Simulation summary

According to DFT-HSE06, V_Ga near the Si3N4/Al0.25Ga0.75N interface on the polar faces of Al0.25Ga0.75N (0.7 Å into the Al0.25Ga0.75N from interface 1, the metal face, (0001), of Al0.25Ga0.75N against Si3N4, at a site bonded to 4 N) (remark: one site in one model; includes a wider rearrangement of the stack; this method missed its lab check) has an energy of the +1/-1 transition level relative to the valence-band edge of Al0.25Ga0.75N of 2.20 eV, a conduction band minimum of Al0.25Ga0.75N minus the (+1/-1) charge transition level of 1.52 eV, a (+1/-1) charge transition level above the VBM of amorphous Si3N4 of 1.45 eV and an EC − Et (+1/-1, a-Si3N4) of 2.99 eV. According to TASK, an N vacancy near the interface of Al2O3 on Al0.25Ga0.75N(0001) (1.5 Å into the Al0.25Ga0.75N from interface 1, the Ga face, (0001), of Al0.25Ga0.75N against Al2O3) (remark: one site in one model; a metastable level in HSE06; the defect moves or rebonds away from this site; includes a wider rearrangement of the stack; a lower state of another sort isn't counted; an unsure charge correction; the same calculation in HSE06 missed its lab check) has an energy of the +3/+2 transition level relative to the valence-band edge of Al0.25Ga0.75N of 1.76 eV. According to TASK, substitutional N on the O site near the interface of SiO2 on the polar faces of Al0.25Ga0.75N (1.2 Å into the amorphous SiO2 from interface 2, the N face, (000-1), of Al0.25Ga0.75N against SiO2, at a site bonded to 2 Si) (remark: one site in one model; a metastable level in HSE06; includes a wider rearrangement of the stack; not converged with the cell's size; the same calculation in HSE06 missed its lab check) has an energy of the +1/0 transition level relative to the valence-band edge of Al0.25Ga0.75N of 2.13 eV.